DFT results

Task: estimate the r2SCAN+rVV10 result for the etch step (*O)(*Si)(*SiF)SiF + HF(g) → (*Si)(*SiF)SiF2···*OH (HF adding across the Si-O back bond; O inserted in one of its back bonds) on Si(100)-(2×1), with one F on each dimer atom (1.18 nm² cell) (remark: its k-points omit Γ, so the gap may be too wide).
Answer: highest occupied level of the slab (before the step, relative to vacuum) -6.86 eV and lowest unoccupied level of the slab (before the step, relative to vacuum) -5.20 eV

Task: estimate the r2SCAN+rVV10 result for α-cristobalite SiO2(101) with 4.9 single silanols per nm², after replacing 2.5 OH per nm² by F (1.63 nm² cell).
Answer: highest occupied level of the slab (relative to vacuum) -8.56 eV and lowest unoccupied level of the slab (relative to vacuum) -1.80 eV